Computed values

1. uranium rhodium carbide (U₂RhC₂) [I4/mmm, No. 139]: PBEsol+SOC (remark: doubtful) electronic density of states near the Fermi level (within about 0.2 eV) 2.083 states/eV per atom, maximum local spin moment 0.455 μ_B, magnitude of the largest atomic orbital magnetic moment 0.420 μ_B